First-principles data

DFT (r2SCAN) gives an O atom (bonded to 2 Ga and 2 Zn; 3.63 Å from the defect) at an O vacancy (charge 0; the missing O was bonded to 1 In and 2 Zn; nearest metals Zn at 1.7 Å, Zn at 1.7 Å, In at 2.5 Å, Ga at 3.6 Å and Zn at 3.6 Å) in a-InGaZnO4 (cooling rate 270 K/ps) (remark: not checked against measurements; a learned potential made the glass; with the core hole its sign may differ) an initial-state O 1s binding-energy shift (relative to its element's mean in the defect-free film) of 0.86 eV and an initial-state O 1s binding-energy shift (relative to the same atom without the defect) of -0.09 eV.
DFT (r2SCAN) gives an O atom (bonded to 3 Ga; 3.76 Å from the defect) at an O vacancy holding two H (charge +2; as one H on metal and a hydroxyl; the missing O was bonded to 2 Ga and 2 Zn; nearest metals Ga at 1.8 Å, Zn at 2.2 Å, Ga at 2.3 Å, Zn at 2.5 Å and Ga at 3.2 Å) in amorphous Ga-Zn-O with Ga:Zn = 5:1 (remark: not checked against measurements; a learned potential made the glass; without the cell's charged background, about 0.2 eV higher per unit of positive charge; with the core hole its sign may differ) an initial-state O 1s binding-energy shift (relative to its element's mean in the defect-free film) of -0.13 eV and an initial-state O 1s binding-energy shift (relative to the same atom without the defect) of 0.17 eV.
DFT (r2SCAN) gives an O atom (bonded to 2 In, 2 Ga and 1 Zn; 4.00 Å from the defect) at interstitial H (charge -1; as a hydroxyl; nearest metals Ga at 2.4 Å, Ga at 2.7 Å, In at 2.7 Å, Ga at 2.8 Å and Ga at 3.1 Å) in amorphous In-Ga-Zn oxide (In:Ga:Zn = 2:1:1) (remark: not checked against measurements; a learned potential made the glass; the structure isn't a minimum in HSE06; it may ionize in a larger cell; metals trap two of the electrons, and in HSE06 such forms are almost never as stable as charge +1; without the cell's charged background, about 0.2 eV higher per unit of positive charge; with the core hole its sign may differ) an initial-state O 1s binding-energy shift (relative to its element's mean in the defect-free film) of -0.11 eV and an initial-state O 1s binding-energy shift (relative to the same atom without the defect) of -0.14 eV.
DFT (r2SCAN) predicts that an O atom (bonded to 2 In and 2 Ga; 3.59 Å from the defect) at an O vacancy (charge +2; the missing O was bonded to 3 In and 1 Ga; nearest metals In at 2.1 Å, Ga at 2.1 Å, In at 2.4 Å, In at 2.7 Å and Ga at 3.1 Å) in amorphous In-Ga-O with In:Ga = 2:1 (remark: not checked against measurements; a learned potential made the glass; without the cell's charged background, about 0.2 eV higher per unit of positive charge; with the core hole its sign may differ) has an initial-state O 1s binding-energy shift (relative to its element's mean in the defect-free film) of 0.17 eV and an initial-state O 1s binding-energy shift (relative to the same atom without the defect) of -0.03 eV.
DFT (r2SCAN) predicts that an O atom (neighbours Zn at 1.89 Å (which has 4 O), Zn at 1.98 Å (5 O), In at 2.13 Å (6 O), In at 2.22 Å (4 O); 3.19 Å from the defect) at an O vacancy (charge 0; the missing O was bonded to 2 In and 2 Zn; nearest metals Zn at 1.5 Å, In at 1.9 Å, In at 2.4 Å, Zn at 2.6 Å and Zn at 3.0 Å) in amorphous In-Zn-O with In:Zn = 1:3 (remark: not checked against measurements; a learned potential made the glass; it may ionize in a larger cell; includes a lasting rearrangement of the glass; with the core hole its sign may differ) has an initial-state O 1s binding-energy shift (relative to its element's mean in the defect-free film) of -0.24 eV and an initial-state O 1s binding-energy shift (relative to the same atom without the defect) of -0.33 eV.
DFT (r2SCAN) gives an O atom (bonded to 2 Ga and 1 Zn; 3.54 Å from the defect) at an O vacancy holding one H (charge +1; as H on metal; the missing O was bonded to 1 In, 1 Ga and 1 Zn; nearest metals Ga at 1.8 Å, In at 2.1 Å, Zn at 2.5 Å, Ga at 2.8 Å and Zn at 3.4 Å) in amorphous In-Ga-Zn-O (In:Ga:Zn = 1:2:1) (remark: not checked against measurements; a learned potential made the glass; without the cell's charged background, about 0.2 eV higher per unit of positive charge; with the core hole its sign may differ) an initial-state O 1s binding-energy shift (relative to its element's mean in the defect-free film) of 0.26 eV and an initial-state O 1s binding-energy shift (relative to the same atom without the defect) of 0.10 eV.
DFT (r2SCAN) gives an O atom (bonded to 3 Ga; to 4 Ga without the defect; 3.44 Å from the defect) at an O vacancy (charge 0; the missing O was bonded to 3 Ga; nearest metals Ga at 1.5 Å, Ga at 1.6 Å, Ga at 2.2 Å, Ga at 3.4 Å and Ga at 3.5 Å) in amorphous Ga2O3 (remark: not checked against measurements; a learned potential made the glass; with the core hole its sign may differ) an initial-state O 1s binding-energy shift (relative to its element's mean in the defect-free film) of -0.57 eV and an initial-state O 1s binding-energy shift (relative to the same atom without the defect) of -0.25 eV.
DFT (r2SCAN) predicts that an O atom (bonded to 2 In and 2 Zn; 3.18 Å from the defect) at an O vacancy (charge 0; the missing O was bonded to 1 In and 3 Zn; nearest metals In at 1.7 Å, Zn at 1.7 Å, Zn at 1.7 Å, Zn at 2.6 Å and Zn at 3.3 Å) in amorphous In-Zn-O with In:Zn = 1:1 (remark: not checked against measurements; a learned potential made the glass; with the core hole its sign may differ) has an initial-state O 1s binding-energy shift (relative to its element's mean in the defect-free film) of -0.07 eV and an initial-state O 1s binding-energy shift (relative to the same atom without the defect) of 0.00 eV.
DFT (r2SCAN) predicts that an O atom (bonded to 1 In and 2 Ga; 2.96 Å from the defect) at an O vacancy (charge +2; the missing O was bonded to 2 In and 1 Ga; nearest metals In at 2.2 Å, In at 2.2 Å, Ga at 2.3 Å, Ga at 3.5 Å and Ga at 3.5 Å) in amorphous In-Ga oxide (In:Ga = 1:1) (remark: not checked against measurements; a learned potential made the glass; without the cell's charged background, about 0.2 eV higher per unit of positive charge; with the core hole its sign may differ) has an initial-state O 1s binding-energy shift (relative to its element's mean in the defect-free film) of 0.06 eV and an initial-state O 1s binding-energy shift (relative to the same atom without the defect) of 0.42 eV.
DFT (r2SCAN) predicts that an O atom (bonded to 2 In and 1 Ga; 2.76 Å from the defect) at an O vacancy holding two H (charge 0; as two H on metals; the missing O was bonded to 1 In and 2 Ga; nearest metals Ga at 1.9 Å, In at 2.4 Å, In at 3.1 Å, Ga at 3.3 Å and Ga at 3.4 Å) in amorphous In-Ga-O with In:Ga = 1:2 (remark: not checked against measurements; a learned potential made the glass; includes a lasting rearrangement of the glass; with the core hole its sign may differ) has an initial-state O 1s binding-energy shift (relative to its element's mean in the defect-free film) of 0.04 eV and an initial-state O 1s binding-energy shift (relative to the same atom without the defect) of 0.06 eV.
DFT (r2SCAN) gives an O atom (bonded to 1 Ga and 3 Zn; 2.67 Å from the defect) at interstitial H (charge -1; as H on metal; nearest metals Zn at 1.7 Å, Zn at 1.8 Å, Zn at 2.2 Å, Zn at 2.7 Å and Zn at 2.9 Å) in amorphous In-Ga-Zn oxide (In:Ga:Zn = 1:1:4) (remark: not checked against measurements; a learned potential made the glass; usually not the lowest form at this charge; without the cell's charged background, about 0.2 eV higher per unit of positive charge; with the core hole its sign may differ) an initial-state O 1s binding-energy shift (relative to its element's mean in the defect-free film) of -0.34 eV and an initial-state O 1s binding-energy shift (relative to the same atom without the defect) of -0.11 eV.
DFT (r2SCAN) gives an O atom (bonded to 3 In and 1 Zn; to 2 In and 1 Zn without the defect; 3.32 Å from the defect) at an O vacancy (charge 0; the missing O was bonded to 4 In; nearest metals In at 1.7 Å, In at 1.9 Å, In at 2.1 Å, In at 2.6 Å and Zn at 3.2 Å) in amorphous In-Ga-Zn-O (In:Ga:Zn = 5:1:3) (remark: not checked against measurements; a learned potential made the glass; it may ionize in a larger cell; with the core hole its sign may differ) an initial-state O 1s binding-energy shift (relative to its element's mean in the defect-free film) of 0.13 eV and an initial-state O 1s binding-energy shift (relative to the same atom without the defect) of 0.21 eV.
DFT (r2SCAN) gives an O atom (bonded to 1 In, 1 Ga and 1 Zn; 3.91 Å from the defect) at interstitial H (charge -1; as a hydroxyl; nearest metals Zn at 2.4 Å, Zn at 2.5 Å, Zn at 2.6 Å, In at 2.8 Å and Zn at 3.1 Å) in amorphous In-Ga-Zn-O (In:Ga:Zn = 1:1:2) (remark: not checked against measurements; a learned potential made the glass; it may ionize in a larger cell; metals trap two of the electrons, and in HSE06 such forms are almost never as stable as charge +1; without the cell's charged background, about 0.2 eV higher per unit of positive charge; with the core hole its sign may differ) an initial-state O 1s binding-energy shift (relative to its element's mean in the defect-free film) of -0.32 eV and an initial-state O 1s binding-energy shift (relative to the same atom without the defect) of 0.02 eV.
DFT (r2SCAN) predicts that an O atom (bonded to 1 In, 1 Ga and 2 Zn; 2.84 Å from the defect) at an O vacancy holding one H (charge -1; as H on metal; the missing O was bonded to 1 In, 1 Ga and 2 Zn; nearest metals Ga at 1.9 Å, Zn at 2.0 Å, Zn at 2.3 Å, In at 2.9 Å and Zn at 3.5 Å) in amorphous In-Ga-Zn-O (In:Ga:Zn = 1:3:6) (remark: not checked against measurements; a learned potential made the glass; it may ionize in a larger cell; metals trap two of the electrons, and in HSE06 such forms are almost never as stable as charge +1; without the cell's charged background, about 0.2 eV higher per unit of positive charge; with the core hole its sign may differ) has an initial-state O 1s binding-energy shift (relative to its element's mean in the defect-free film) of -0.07 eV and an initial-state O 1s binding-energy shift (relative to the same atom without the defect) of -0.07 eV.
DFT (r2SCAN) predicts that an O atom (bonded to 1 In and 2 Ga; 2.24 Å from the defect) at an O vacancy (charge +2; the missing O was bonded to 1 In and 3 Ga; nearest metals Ga at 2.2 Å, In at 2.3 Å, Ga at 2.5 Å, Ga at 2.6 Å and Ga at 3.0 Å) in amorphous In-Ga-Zn oxide (In:Ga:Zn = 1:3:2) (remark: not checked against measurements; a learned potential made the glass; without the cell's charged background, about 0.2 eV higher per unit of positive charge; with the core hole its sign may differ) has an initial-state O 1s binding-energy shift (relative to its element's mean in the defect-free film) of 0.56 eV and an initial-state O 1s binding-energy shift (relative to the same atom without the defect) of 0.34 eV.
DFT (r2SCAN) gives an O atom (bonded to 2 In and 1 Zn; to 3 In without the defect; 3.84 Å from the defect) at interstitial H (charge +1; as a hydroxyl; nearest metals Zn at 2.3 Å, Zn at 2.4 Å, In at 2.6 Å, In at 2.6 Å and In at 2.8 Å) in amorphous In-Ga-Zn-O (In:Ga:Zn = 3:1:2) (remark: not checked against measurements; a learned potential made the glass; without the cell's charged background, about 0.2 eV higher per unit of positive charge; with the core hole its sign may differ) an initial-state O 1s binding-energy shift (relative to its element's mean in the defect-free film) of -0.35 eV and an initial-state O 1s binding-energy shift (relative to the same atom without the defect) of 0.13 eV.
DFT (r2SCAN) predicts that an O atom (bonded to 4 In; 2.92 Å from the defect) at an O vacancy holding one H (charge -1; as H on metal; the missing O was bonded to 1 In and 2 Ga; nearest metals Zn at 1.7 Å, In at 1.8 Å, In at 2.3 Å, In at 2.4 Å and Ga at 3.5 Å) in amorphous In-Ga-Zn-O (In:Ga:Zn = 4:1:1) (remark: not checked against measurements; a learned potential made the glass; metals trap two of the electrons, and in HSE06 such forms are almost never as stable as charge +1; without the cell's charged background, about 0.2 eV higher per unit of positive charge; with the core hole its sign may differ) has an initial-state O 1s binding-energy shift (relative to its element's mean in the defect-free film) of 0.10 eV and an initial-state O 1s binding-energy shift (relative to the same atom without the defect) of -0.08 eV.
DFT (r2SCAN) predicts that an O atom (bonded to 1 In, 1 Ga and 1 Zn; 1.96 Å from the defect) at interstitial H (charge +1; as a hydroxyl; nearest metals Zn at 2.5 Å, In at 2.6 Å, In at 2.9 Å, In at 3.1 Å and Ga at 3.2 Å) in amorphous In-Ga-Zn-O (In:Ga:Zn = 4:2:3) (remark: not checked against measurements; a learned potential made the glass; without the cell's charged background, about 0.2 eV higher per unit of positive charge; with the core hole its sign may differ) has an initial-state O 1s binding-energy shift (relative to its element's mean in the defect-free film) of 0.68 eV and an initial-state O 1s binding-energy shift (relative to the same atom without the defect) of 0.32 eV.
DFT (r2SCAN) predicts that an O atom (bonded to 4 Zn; to 5 Zn without the defect; 2.49 Å from the defect) at an O vacancy (charge +2; the missing O was bonded to 4 Zn; nearest metals Zn at 2.1 Å, Zn at 2.5 Å, Zn at 2.6 Å, Zn at 2.7 Å and Zn at 3.7 Å) in amorphous In-Zn-O with In:Zn = 1:5 (remark: not checked against measurements; a learned potential made the glass; includes a lasting rearrangement of the glass; without the cell's charged background, about 0.2 eV higher per unit of positive charge; with the core hole its sign may differ) has an initial-state O 1s binding-energy shift (relative to its element's mean in the defect-free film) of 1.08 eV and an initial-state O 1s binding-energy shift (relative to the same atom without the defect) of 0.48 eV.